Computed values

Na2LiAlF6 (Fm-3m) / r²SCAN / bulk modulus: 67 GPa
YMgNi2Ga2 (P6/mmm) / r²SCAN / net magnetic moment: 0.00 μB per atom